NpOSe [P4/nmm], species: Se by r2SCAN => energy to give off solid Se 0.98 eV per Se atom, mass that the first step gives off as Se 5.9 %